DFT results

At the r2SCAN level, a Ga atom (bonded to 5 O at 1.84 to 2.04 Å) in amorphous Ga-Zn oxide (Ga:Zn = 2:1) (defect-free, quenched sample 8) (remark: such values missed their lab check; a learned potential made the glass; the sign means little, as η is near 1) shows a ⁷¹Ga quadrupolar coupling constant C_Q of 11.3 MHz and a quadrupolar asymmetry parameter ηQ of 0.99.

At the r2SCAN with half a core hole level, an O atom (neighbours Ga at 1.85 Å (which has 3 O), Ga at 1.88 Å (4 O), Zn at 1.92 Å (3 O); 2.8 Å from the defect) at an O vacancy (charge 0; the missing O was bonded to 2 Ga and 2 Zn; nearest metals Zn at 1.7 Å, Ga at 1.8 Å, Ga at 1.8 Å, Zn at 2.6 Å and Zn at 3.1 Å) in amorphous Ga-Zn-O with Ga:Zn = 1:1 (1 eV broadening, energy scale calibrated to ZnO's measured peak) (remark: such values missed their lab check; a learned potential made the glass) shows an oxygen K-edge XAS onset (0.25 Mb cross-section threshold) of 532.29 eV, an O K-edge absorption centroid position in the 528–548 eV window of 539.15 eV, an E_peak (O K-edge XAS, peak 1 of 4) of 535.0 eV, an O K-edge NEXAFS peak energy (2nd peak out of 4) of 537.3 eV, an oxygen K-edge NEXAFS peak position (3rd peak out of 4) of 541.4 eV and a location of the 4th of 4 maxima in the O K-edge absorption cross-section of 545.8 eV.

At the r2SCAN level, an O atom (bonded to 3 Ga at 1.82 to 1.93 Å) (the 3rd highest in coupling of 3 such) in Ga2O3 (amorphous) (defect-free, quenched sample 5) (remark: such values missed their lab check; a learned potential made the glass) shows an oxygen-17 quadrupolar coupling C_Q of 4.49 MHz and a quadrupolar asymmetry parameter ηQ of 0.68.

According to harmonic transition-state theory on optB88-vdW//rev-vdW-DF2, the reaction Ru(tmm)(CO)2* → Ru(tmm)(CO)* + CO* on Al/Ru-terminated RuAl(110) (tmm: trimethylenemethane) (remark: the same calculation in rev-vdW-DF2 missed its lab check on barriers) has a log10(kf/s⁻¹) at 200 °C of 10.6, a log10(kf/s⁻¹) at 300 °C of 11.0, a log10(kf/s⁻¹) at 400 °C of 11.3 and a common logarithm of the rate constant of the back reaction in s⁻¹ per site, at 300 °C and unit coverages of 6.5.

According to DD-r2SCAN, interstitial Si in 3C-SiC (F-43m) (net spin 0 μB at charge +4 and 1 μB at charge +3) has a (+4/+3) defect level above the top of the valence band of 1.65 eV and a (+4/+3) defect level below the bottom of the conduction band of 0.95 eV.

At the HISS level, Mg on the In site (MgIn) in c-indium sesquioxide (on the In site with 6 O neighbours at a mean 2.19 Å, net spin 1 μB at charge 0 and 0 μB at charge -1, in a metastable form at charge -1) (remark: the same atoms are lower as another defect; the carrier changes its orbital on the way; the host also self-traps holes; from an extrapolated curve; such barriers missed their lab check, and real ones can be far lower) shows a hole capture barrier Eb (classical, CCD, initial charge state q = -1) of 0.00 eV.

According to LDA, layered hexagonal (held flat) GaN with Ca on 16.7% of the cation sites and Zr on 16.7% of the cation sites (clamped to the wurtzite phase's (0001) plane at 0% biaxial strain, one quasi-random Ga32Ca8Zr8N48 cell) (remark: not checked against measurements) has a unit-cell edge length a of 3.325 Å and a unit-cell dimension along the c axis of 4.941 Å.

According to DD-PBE0 on HSE06 geometries, a defect pair of F on the N site and F on the N site (FN–FN) in wurtzite gallium(III) nitride (charge +1, spin 1/2, about C1 symmetry, nucleus: F with 2 Ga at 1.94 to 2.02 Å and 1 F at 2.22 Å, part of the defect, 4.18 Å from the atom with the most spin) (remark: this charge is never the stable one) has a local spin population from Voronoi analysis of 0.001 electrons.

At the r2SCAN+rVV10 level, the band of the umbrella of CH3 bonded to C (6 modes per cell) at the reacting site after the step Si-H* + Mo(NtBu)2(NMe2)2 → Si-Mo(NtBu)2(NMe2)* + HNMe2 on H-terminated Si(100)-(2×1) (one H per dimer atom) (1.2 nm² cell) (remark: not checked against measurements; the product may have lower forms) shows an infrared intensity per cell for polarization perpendicular to the surface of 9.3 km/mol.

According to r2SCAN, vacancy-mediated migration of Ta in AlMo3 (Pm-3n) (on Mo's site, paired with a vacancy of Mo) has a net atomic charge of Ta from Bader analysis, lowest-energy state of 0.52 e, a Ta magnetic moment in the lowest-energy configuration of 0 μB, a relaxation volume in the lowest-energy state of -1.9 Å3, a closest Ta-Mo contact in the lowest-energy structure of 2.60 Å and a closest Ta-Al contact in the lowest-energy structure of 2.73 Å.

At the HSE06 on r2SCAN+rVV10 geometries level, antipolar orthorhombic (Pbca) HfO2 with Ti on 12.5% of the cation sites (clamped to the polar phase's (111) plane at -2% biaxial strain, in its own lowest orientation, one quasi-random Hf28Ti4O64 cell) (remark: not checked against measurements) shows a ΔE relative to the polar Pca2_1 film of -17.8 meV per formula unit.

According to r2SCAN+rVV10, hafnium disulphide (P-3m1) (1T polytype, in tension along [10-10], other stresses relaxed) (remark: this method missed its lab check; in r2SCAN+rVV10 an instability sets in before the peak) has a theoretical tensile strength, taken at the first true-stress peak of 18.1 GPa and a theoretical strength as a fraction of the modulus of elasticity E of 0.124.

At the r2SCAN on HSE06 geometries level, a defect pair of a vacancy on the N sublattice and Sc on the Al site (VN–ScAl) in wurtzite aluminum nitride (P63mc) (charge +2, spin 1/2, about Cs symmetry, nucleus: Al with 4 N at 1.86 to 1.91 Å, 6.17 Å from the atom with the most spin, mean of 2 alike) (remark: the isotropic part lacks core polarization) shows a ²⁷Al isotropic hyperfine coupling constant of 6.49 MHz and a b(²⁷Al) = (A∥ − A_iso)/2 of 0.65 MHz.

According to r2SCAN+rVV10, a Pbcn Hf0.5Zr0.5O2 (100) slab in vacuum (6 cation layers) (indexed on a 4.9 × 5.7 × 5.2 Å cell, Hf and Zr in alternate planes, at -3% biaxial strain, bare) (remark: not checked against measurements; it may have no barrier to the lower form; only metastable) has an avg. O bond length (O CN = 2, lower-E_vac side) of 1.98 Å, an average Bader charge of 2-fold cation-coordinated oxygen at the lower-vacuum-level surface of -1.21 e, an avg. O bond length (O CN = 4, lower-E_vac side) of 2.26 Å and an average Bader charge of 4-fold cation-coordinated oxygen at the lower-vacuum-level surface of -1.38 e.

At the HISS level, C on O's site in hexagonal La2O3 (P-3m1) (net spin 1 μB at charge +3 and 2 μB at charge +2, in a metastable form at charge +3) (remark: one charge is never the lowest (negative U); such barriers missed their lab check, and real ones can be far lower) shows a Marcus barrier for electron capture in charge state +3 of 0.91 eV.

According to LAK on r2SCAN geometries, β-Ga2O3 (C2/m) with 8.33% P occupancy of the Ga sublattice (N_P = 3.2×10²¹ cm⁻³) (periodic array of neutral dopants, site beside 4 O, at the undoped r2SCAN lattice, site symmetry m, no spin-orbit coupling) (remark: not checked against measurements) has a calculated host Eg without dopants of 3.246 eV.